Calculated properties

B3CsO5 [#43] by DFT-PBE => calculated density 2.97 g cm⁻³, energy relative to competing phases 27 meV/atom, energy of cohesion 6.29 eV per atom [experimental value: B3CsO5 (P212121): density 3.357 g/cm³ (single crystal)]
NNaSn [#186] by vdW-DF3-opt2 => calculated density 4.93 g cm⁻³, energy relative to competing phases 0 meV/atom
F2InKO [#123] by DFT-r2SCAN => calculated density 4.53 g cm⁻³, energy of cohesion 4.05 eV per atom
AlBe2LiO6Sr2 [#164] by DFT-r2SCAN => calculated density 4.15 g cm⁻³, energy relative to competing phases 142 meV/atom, energy of cohesion 5.63 eV per atom